Simulation summary

zinc-blende GaP, Si-Si pair (Si_Ga–Si_Ga), C2v-symmetric defect, net charge +1 by PBEsol at r²SCAN's lattice → ⟨d(Si–P)⟩ (other Si of the defect pair, 4 neighbors, 64-site cell, 1 k-point) 2.296 angstrom, interatomic distance d_Si–P averaged over 4 P atoms adjacent to one member of the defect's Si pair (single-k-point calculation, 64-site supercell) 2.295 angstrom